Computed values

[DFT-HSE06] monoclinic HfO2, Rh substitutional on Hf (RhHf), charge +2, spin 3/2, about C1 symmetry, nucleus: O with 1 Rh at 1.90 Å and 2 Hf at 2.13 Å, 1.9 Å from the atom with the most spin (remark: a lower, rearranged state exists): net p spin on the atom (in its PAW sphere) = 0.093 electrons
[DFT-HSE06] alpha-Al2O3 [R-3c], Ru interstitial defect (Ru_i), charge 0, spin 1, about S6 symmetry, nucleus: O with 4 Al at 1.86 to 2.13 Å and 1 Ru at 2.22 Å, 2.22 Å from the atom with the most spin, mean of 6 alike (remark: the ground state is unsure): net p spin on the atom (in its PAW sphere) = 0.045 electrons
[DFT-HSE06] β-Ga2O3 [C2/m], Ag on Ga's site, charge +1, spin 1/2, on the Ga site with 6 O at a mean 2.00 Å, about C1 symmetry, nucleus: O with 3 Ga at 1.92 to 2.13 Å and 1 Ag at 2.04 Å, 2.7 Å from the atom with the most spin: net p spin on the atom (in its PAW sphere) = 0.035 electrons
[DFT-HSE06] wurtzite GaN, B–Sc defect pair (BGa–ScGa), charge +1, spin 1/2, about Cs symmetry, nucleus: N with 3 Ga at 1.94 to 1.96 Å, with the most spin: net p spin on the atom (in its PAW sphere) = 0.530 electrons
[DFT-HSE06] m-ZrO2, Co substitutional on Zr (CoZr), charge 0, spin 5/2, about C1 symmetry, nucleus: O with 2 Zr at 2.02 to 2.03 Å and 1 Co at 2.06 Å, 2.06 Å from the atom with the most spin: net p spin on the atom (in its PAW sphere) = 0.107 electrons